DFT results

CrB-type nickel monoboride, (111)-oriented surface, slab: large by the study of adsorption in BEEF-vdW (on RPBE's structures) => BEEF-vdW ensemble uncertainty in the H adsorption energy 0.09 eV, BEEF-vdW ensemble uncertainty in the Cl adsorption energy 0.11 eV, spread of the difference between the H* and Cl* binding energies across the BEEF-vdW ensemble 0.07 eV
PtTe5 (P2/m), (001)-oriented surface by the study of adsorption in BEEF-vdW (on RPBE's structures) => BEEF-vdW ensemble uncertainty in the H adsorption energy 0.22 eV, BEEF-vdW ensemble standard deviation of the OOH adsorption energy 0.33 eV, BEEF-vdW error estimate for the adsorption energy of H relative to that of OOH 0.18 eV
SmRh4B4 (P42/nmc), (001) surface by the study of adsorption in BEEF-vdW (on RPBE's structures) => BEEF-vdW ensemble uncertainty in the H adsorption energy 0.05 eV, BEEF-vdW ensemble standard deviation of the CH3 adsorption energy 0.09 eV, BEEF-vdW error estimate for the adsorption energy of H relative to that of CH3 0.06 eV
LaNi4Ga (Cmmm), (010)-oriented surface, slab: large by the study of adsorption in BEEF-vdW (on RPBE's structures) => BEEF-vdW ensemble uncertainty in the H adsorption energy 0.08 eV, BEEF-vdW ensemble uncertainty in the N adsorption energy 0.22 eV, spread of the difference between the H* and N* binding energies across the BEEF-vdW ensemble 0.19 eV
In3Hf6N4 (P-6m2), (0001)-oriented surface, slab: large by the study of adsorption in BEEF-vdW (on RPBE's structures) => BEEF-vdW ensemble uncertainty in the H adsorption energy 0.10 eV
MnP-type platinum monosilicide, (011)-oriented surface, slab: large by the study of adsorption in BEEF-vdW (on RPBE's structures) => BEEF-vdW ensemble uncertainty in the H adsorption energy 0.05 eV, BEEF-vdW ensemble standard deviation of the CO adsorption energy 0.15 eV, BEEF-vdW error estimate for the adsorption energy of H relative to that of CO 0.10 eV
Ti2TaAu3C2 (R-3m), (0001)-oriented surface, slab: large by the study of adsorption in BEEF-vdW (on RPBE's structures) => BEEF-vdW ensemble uncertainty in the H adsorption energy 0.16 eV, BEEF-vdW ensemble standard deviation of the OH adsorption energy 0.22 eV, BEEF-vdW error estimate for the adsorption energy of H relative to that of OH 0.26 eV
ScHf5S8 (C2/m), (11-1)-oriented surface, slab: large by the study of adsorption in BEEF-vdW (on RPBE's structures) => BEEF-vdW ensemble uncertainty in the H adsorption energy 0.11 eV
Li5B6C6 (P-31m), (0001)-oriented surface, slab: large by the study of adsorption in BEEF-vdW (on RPBE's structures) => BEEF-vdW ensemble uncertainty in the H adsorption energy 0.10 eV, BEEF-vdW ensemble standard deviation of the CH3 adsorption energy 0.16 eV, BEEF-vdW error estimate for the adsorption energy of H relative to that of CH3 0.14 eV
Ta4Al2C3 (P-3m1), (0001)-oriented surface, slab: large by the study of adsorption in BEEF-vdW (on RPBE's structures) => BEEF-vdW ensemble uncertainty in the H adsorption energy 0.16 eV, BEEF-vdW ensemble uncertainty in the N adsorption energy 0.41 eV, spread of the difference between the H* and N* binding energies across the BEEF-vdW ensemble 0.29 eV
V3Ni6Al (P21/m), (100)-oriented surface by the study of adsorption in BEEF-vdW (on RPBE's structures) => BEEF-vdW ensemble uncertainty in the H adsorption energy 0.08 eV, BEEF-vdW ensemble uncertainty in the N adsorption energy 0.30 eV, spread of the difference between the H* and N* binding energies across the BEEF-vdW ensemble 0.30 eV
Ti5C4O2 (R-3m), (0001)-oriented surface, slab: large by the study of adsorption in BEEF-vdW (on RPBE's structures) => BEEF-vdW ensemble uncertainty in the H adsorption energy 0.17 eV
HfTi2ZnGa6Al2 (P4/mmm), (113)-oriented surface, slab: large by the study of adsorption in BEEF-vdW (on RPBE's structures) => BEEF-vdW ensemble uncertainty in the H adsorption energy 0.06 eV, BEEF-vdW ensemble uncertainty in the N adsorption energy 0.34 eV, spread of the difference between the H* and N* binding energies across the BEEF-vdW ensemble 0.32 eV
Sr3Ir8Ge7Si (Amm2), (001)-oriented surface by the study of adsorption in BEEF-vdW (on RPBE's structures) => BEEF-vdW ensemble uncertainty in the H adsorption energy 0.14 eV, BEEF-vdW ensemble standard deviation of the CO adsorption energy 0.18 eV, BEEF-vdW error estimate for the adsorption energy of H relative to that of CO 0.15 eV
ZrGa2 (Imma), (103)-oriented surface, slab: large by the study of adsorption in BEEF-vdW (on RPBE's structures) => BEEF-vdW ensemble uncertainty in the H adsorption energy 0.07 eV
Ti2TaAu2C2 (R-3m), (0001) surface, slab: large by the study of adsorption in BEEF-vdW (on RPBE's structures) => BEEF-vdW ensemble uncertainty in the H adsorption energy 0.15 eV, BEEF-vdW ensemble standard deviation of the OH adsorption energy 0.23 eV, BEEF-vdW error estimate for the adsorption energy of H relative to that of OH 0.19 eV